First-principles data

compound; symmetry; theory; result
Y3Ni7B2; P63/mmc; DFT-PBE; formation energy per atom -0.50 eV per atom
Hf2S3Te; Ima2; DFT-PBE; V/N 25.3 A^3/atom